Calculated properties

[WC] barium gold sulfide Ba2AuS3 in #12, bismuth-for-gold substitution (Bi_{Au}), 1 in every 5 substituted: density of states within about 0.4 eV of the Fermi level = 0.115 states/eV per atom
[PET-OMAD-S (machine-learned potential)] LaLuRh5B4 in Fmm2: transverse speed of sound in a polycrystal = 2.705 km/s, elastic Debye temperature = 379.3 K
[DFT (PBEsol)] sodium silver sulfide NaAg3S2 in #227, neutral missing silver atom (v_{Ag}), 24-atom simulation cell, with respect to the elemental phases: formation energy = 0.5 eV
[GAM] Nb in #66, (001) slab, 21.6 Å thick layer: density of states within about 0.2 eV of the Fermi level = 1.165 states/eV per atom
[r2SCAN meta-GGA] cesium gold oxide CsAuO in #139: shear modulus (Hill average) = 10.33 GPa, Young's modulus (Hill average) = 27.48 GPa, elastic constant C11 = 46.68 GPa, elastic constant C12 = 19.21 GPa, elastic constant C13 = 14.99 GPa, elastic constant C33 = 50.22 GPa
[r2SCAN meta-GGA] Pb6S2Te3Se in #5 (remark: doubtful): hole mass (harmonic mean over directions) = 0.137 m_e
[DFT-LDA] MgInSnBi intermetallic in #99: density of states within about 0.2 eV of the Fermi level = 0.471 states/eV per atom
[HSE06 hybrid DFT] Sb2STe2, arsenic-for-tellurium substitution (As_{Te}) (site 1 of 4) in a sheet, 1 in every 8 substituted: theoretical widest gap near the Fermi level = 0.982 eV, theoretical gap between filled and empty levels = 0.000 eV
[DFT-LDA] V2Ti2GeSi in #99, tantalum-for-vanadium substitution (Ta_{V}), 1 in every 8 substituted: density of states within about 0.4 eV of the Fermi level = 0.604 states/eV per atom
[r2SCAN+rVV10] hafnium platinum silicide HfPtSi in #62, copper-for-silicon substitution (Cu_{Si}), 1 in every 8 substituted: substitution energy = 1.8 eV
[HSE12] CdAg2GeSTe3 in #40: theoretical band gap = 0.7 eV
[DFT (PBEsol)] scandium carbide Sc2C in #166: theoretical band gap = 0.0 eV